DFT-r2SCAN run on W (space group No. 229), interstitial boron at a coherent (112) twin boundary finished: Bader charge of B at the lowest-energy site in the fault = -1.29 e, d_min(B–X) at the minimum-energy site in the fault, X = any neighbouring atom = 2.078 Å, Q_Bader(B), far from the fault = -1.30 e, nearest-neighbor distance of B far from the fault = 1.978 Å, ΔV_rel at a site remote from the fault plane = 9.5 Å³
RPBE//r2SCAN+rVV10 run on fluorinated rutile SnO2(110) slab with 9.3 surface F per nm², reaction Sn(hfac)2* + 2 F* → Sn vacancy + SnF2(hfac)2(g) at a top Sn atom (originally bonded to 5 O and 1 F), simulation cell with a 1.29 nm² cross-section parallel to the surface (remark: not checked against measurements; a state may be metastable; crowded by its periodic images; sensitive to the slab's thickness) finished: etch product desorption energy = -0.15 eV
r2SCAN on r2SCAN+rVV10 geometries run on amorphous Al2O3 with 7.2 F atoms/nm², surface O atom (bonded to 2 Al; 1.9 Å below the adsorbate-free surface's top heavy atom) beside intact adsorbed InMe3, surface concentration Γ = 0.90 nm⁻² (remark: one small patch, and a learned potential made the glass; the surface is metastable, as it has a lower form; at best metastable, as a reacted form is lower; a bond of the surface opens) finished: net Bader charge of the oxygen atom in the ground state = -1.62 e, Bader charge of O with the core hole (hole charge included) = -0.88 e
RPBE//rev-vdW-DF2 run on the reaction Ta(NH)Br4* + H* → Ta(NH)Br3* + HBr* on N-terminated ε-TaN(10-11) (remark: this method puts whole depositions too far uphill) finished: ΔE of reaction with adsorbates at infinite separation = 1.65 eV
r2SCAN+rVV10 run on ClF3 on clean Si0.5Ge0.5(100)-p(2×2) with buckled dimers, coverage 0.82 per nm², reacted: split into Cl (on Ge) and 3 × F (on Si), 3 Cl-F bonds opened (remark: one random arrangement of the alloy) finished: total Bader charge on the initial adsorbate atoms = -3.17 e, adsorption-induced vacuum level shift = 0.74 eV
RPBE on rescaled r2SCAN geometries run on TiAl (space group No. 123), F bound to the Al vacancy, F at a site neighboring 4 Ti (remark: not checked against measurements; run without spin, though r2SCAN would give the crystal moments) finished: interstitial F–vacancy binding energy without zero-point correction (positive = attractive) = 1.95 eV, E_b(F–vacancy) for interstitial F (positive = bound, incl. r²SCAN ZPE) = 1.95 eV
DFT-r2SCAN run on Σ29 (520)[001] symmetric tilt grain boundary in CsCl-type NiAl (remark: not checked against measurements) finished: separation work = 3.28 J m⁻²
RPBE//rev-vdW-DF2 run on the reaction Al(N(CH3)2)2(iPr-amd)* → Al(N(CH3)2)(iPr-amd)* + N(CH3)2* on Al/Co-terminated CoAl(110), iPr-amd: N,N'-diisopropylacetamidinate finished: apparent activation energy relative to the gas-phase reactant = 1.06 eV
RPBE//rev-vdW-DF2 run on the reaction TaI4* → TaI3* + I* on Al-terminated Al3Ta(110) (remark: this method puts whole depositions too far uphill) finished: ΔE of reaction with adsorbates at infinite separation = -0.60 eV
one-shot HSE06 on r2SCAN+rVV10 orbitals and geometries run on free-standing brookite TiO2(210) slab with 2 cation layers, clean slab, indexed to a 9.2 × 5.4 × 5.1 Å bulk cell (remark: not checked against measurements; one-shot gaps come out too wide in this compound; the k-mesh can miss a band edge) finished: electron affinity χ (two-surface average) = 3.63 eV, computed bandgap energy (counting any surface states) = 4.92 eV
rev-vdW-DF2//r2SCAN+rVV10 run on iridium (111) surface, bare before adsorption, with 3.9 × 10¹⁴ N atoms/cm² adsorbed, removal of one surface atom as Ir(g), simulation cell with a 0.76 nm² cross-section parallel to the surface (remark: not checked against measurements; an upper bound) finished: minimum removal energy over the sites sampled, any ligands coming from the surface = 8.76 eV
scalar-relativistic r2SCAN run on an isolated pair of neutral Ti and In atoms, lowest electronic state found, relative to the separate atoms (remark: not checked against measurements; r2SCAN's free Ti atom has a configuration that isn't the lowest in CCSD(T)) finished: potential energy of interaction with the atoms 1.6 Å apart = 13.87 eV, potential energy of interaction with the atoms 1.8 Å apart = 5.985 eV, potential energy of interaction with the atoms 2 Å apart = 1.820 eV, potential energy of interaction with the atoms 2.2 Å apart = -0.204 eV, potential energy of interaction with the atoms 2.4 Å apart = -1.093 eV
HSE06 (relaxed in HSE06) run on self-trapped holes (a peroxide at charge +2) in amorphous In-Ga-Zn oxide (In:Ga:Zn = 2:3:1), on atoms within a few Å of an O site at the top of the valence band, originally bonded to Ga at 1.80 Å, Ga at 1.90 Å, Ga at 2.01 Å (remark: a learned potential made the glass; not checked against measurements, and a related check on crystals missed; one site in one model) finished: transition level ε(0/+2) measured down from the CBM = 2.04 eV, transition level ε(0/+2) measured from the VBM = 0.52 eV
r2SCAN+rVV10 run on V atom in place of Mo in an isolated MoS2 monolayer (2H polytype) with both in-plane lattice constants expanded by 2% (remark: such values missed their lab check) finished: transition level ε(0/+1) measured from the VBM = -0.28 eV, transition level ε(0/+1) measured down from the CBM = 1.57 eV, (+1/0) charge transition level relative to the vacuum level = -6.30 eV, transition level ε(−1/0) measured from the VBM = 0.53 eV, transition level ε(−1/0) measured down from the CBM = 0.77 eV, (0/-1) charge transition level relative to the vacuum level = -5.49 eV
DFT-r2SCAN run on bixbyite In2O3, Ni_{In} defect, In site surrounded by 6 O atoms averaging 2.18 Å away, m_tot(q = +1) = 0 μB, m_tot(q = 0) = 1 μB (remark: such energies were too low in their lab check) finished: Franck-Condon photoionization energy for electron release from charge 0 = 1.57 eV
ωB97M-V//ωB97X-D3(BJ) run on gaseous SiMe2(nPr), name: dimethyl(propyl)silicon finished: energy change on structural relaxation of the cation after vertical ionization = -1.08 eV, E(anion, optimized) − E(anion, neutral geometry) = -0.65 eV
LC-ωPBE-D3(BJ)/SMD//B3LYP-D4 run on Si–O bond-breaking reaction in the etching of SiO2 by aqueous HF2⁻ with NH4⁺, modeled by the Si(OSiH3)2(OH)-OSiH3 cluster, 3 additional explicit water molecules, 1 M preassociated etchant, associative pathway (remark: this method missed its lab check; the change with temperature is unreliable) finished: decadic logarithm of the Eyring–Polanyi rate per bond in s⁻¹ at 80 °C with the pre-formed etchant complex at 1 mol dm⁻³ = 2.0
r2SCAN+rVV10//rev-vdW-DF2 run on c-[C(CHC)CCCHCHCH]* + O* → c-[C(CC)CCCHCHCH]* + OH* on Mo(321) (remark: the same calculation in rev-vdW-DF2 missed its lab check) finished: activation energy relative to the separately adsorbed reactants = 1.94 eV
DFT-PBEsol run on tetragonal P42/nmc phase of HfO2 with 6.25% of its cations replaced by Y, one adjacent cation plane after another along the c axis of the polar phase, and 1.56% of its O atoms removed for charge neutrality, no applied stress or strain, modeled with a Hf30Y2O63 cell (remark: not checked against measurements) finished: pseudocubic short-axis length = 5.069 Å, intermediate-length cell edge in the pseudocubic setting = 5.074 Å, longest pseudocubic lattice parameter = 5.149 Å
HSE06 on r2SCAN geometries run on a-In-Zn-O (cation ratio In:Zn = 1:5), Zn atom (bonded to 4 O at 1.94 to 2.04 Å), no defects, quench #2 (remark: such values missed their lab check; a learned potential made the glass) finished: zinc-67 quadrupolar coupling C_Q = -17.9 MHz
HSE06 (partly with r2SCAN force constants) + T-matrix and Boltzmann transport run on alpha-Ga2O3 (space group No. 167), Zn_{Ga} defect, defect charge -1, conc. 1E20 cm-3, w/o free-carrier scattering, directional avg. (remark: the same calculation in r2SCAN missed its lab check on dopants that give free carriers; the defect's scattering is probably a little low) finished: loss of lattice thermal conductivity (LTC) at room temperature = 2.3 %, thermal resistivity increment ΔW (300 K) = 1.6 m K/kW
scalar-relativistic CCSD(T) run on Ne–K pair (neutral atoms, isolated), most stable electronic state found, E = 0 for the dissociated atoms (remark: not checked against measurements) finished: potential energy of interaction with the atoms 1.5 Å apart = 8.480 eV, potential energy of interaction with the atoms 1.6 Å apart = 5.702 eV, potential energy of interaction with the atoms 1.8 Å apart = 2.539 eV, potential energy of interaction with the atoms 2 Å apart = 1.133 eV, potential energy of interaction with the atoms 2.2 Å apart = 0.524 eV, potential energy of interaction with the atoms 2.4 Å apart = 0.264 eV
B2GP-PLYP-D3(BJ)//ωB97X-D3(BJ) run on gas-phase ion-pair formation e⁻ + SiH3(nPr) → SiH3⁻ + nPr⁺ (rearranged) + e⁻ (remark: not checked against measurements) finished: thermodynamic threshold (T = 0 K) = 9.47 eV
r2SCAN+rVV10 run on AlN, layered hexagonal, buckling suppressed by constraint, La dopant on 16.7% of cation sites, epitaxial constraint: wurtzite-phase (0001), biaxial strain -1%, single quasirandom configuration, Al40La8N48 finished: average Bader charge per Al atom = 2.48 e, average Bader charge per La atom = 1.81 e, average Bader charge per N atom = -2.37 e
ωB97M-V//ωB97X-D3(BJ) run on gaseous C4H5F2 (SMILES FC1(F)[CH]CC1) (remark: not checked against measurements) finished: adiabatic electron affinity (EA_a) = 1.09 eV
harmonic transition-state theory on rev-vdW-DF2 run on the reaction cyclo[CH(SiCl)CHCHCHCH]* → (Cp)* + SiCl* on Si-terminated NiSi2(111) (remark: this method missed its lab check on barriers) finished: log10 of the forward rate constant in s⁻¹ at 200 °C = 6.8, log10 of the forward rate constant in s⁻¹ at 300 °C = 8.1, log10 of the forward rate constant in s⁻¹ at 400 °C = 9.1, log₁₀(k_−1/s⁻¹), reverse step, per site with θ = 1 for each reacting adsorbate, T = 300 °C = 8.9
HSE06 on r2SCAN geometries run on InGaZnO4 (amorphous), O atom (bonded to 2 In and 2 Zn; 3.15 Å from the defect) at an O vacancy (charge +2; the missing O was bonded to 3 In and 1 Zn; nearest metals In at 2.2 Å, In at 2.4 Å, Zn at 2.5 Å, In at 2.5 Å and Zn at 3.1 Å) (remark: such values missed their lab check; a learned potential made the glass; the sign means little, as η is near 1) finished: ¹⁷O QCC (C_Q) = 3.98 MHz
DFT-r2SCAN run on Nb4CoSi (space group P4/mcc), r2SCAN structure finished: Fermi velocity averaged over the Fermi surface = 2.44 ×10⁵ m/s
r2SCAN + spin-orbit coupling run on SrSnP (space group No. 129), r2SCAN-optimized geometry (remark: without dispersion, so weakly bound layers or chains may lie too far apart) finished: Fermi velocity averaged over the Fermi surface = 9.14 ×10⁵ m/s
r2SCAN+rVV10 run on Ge(OMe)4 adsorbed on bare Cu(111), undissociated, 1.14 molecules/nm² (remark: at best metastable, as a reacted form is lower in r2SCAN+rVV10) finished: adsorption-induced deformation energy of the surface = 0.17 eV, ΔE_def of the adsorbate = 3.27 eV, interaction energy of adsorbate and substrate frozen in their adsorbed geometries = -4.81 eV, non-local dispersion part of the adsorption energy = -0.81 eV
r2SCAN+rVV10 run on Co(CO)3(NO) adsorbed on bare TiN(100), coverage 0.86 per nm², intact (remark: partly dissociated, with a bond stretched by over 18%) finished: shortest adsorbate–surface Co–Ti distance = 2.92 Å, shortest adsorbate–surface O–Ti distance = 1.91 Å, shortest adsorbate–surface N–Ti distance = 1.87 Å, largest Co-N bond length change, adsorbed minus free molecule = 0.367 Å, largest N-O bond length change, adsorbed minus free molecule = 0.203 Å, largest Co-C bond length change, adsorbed minus free molecule = -0.064 Å
LAK run on Li2AuSn2 (space group I41/amd), r2SCAN structure finished: Fermi velocity averaged over the Fermi surface = 8.74 ×10⁵ m/s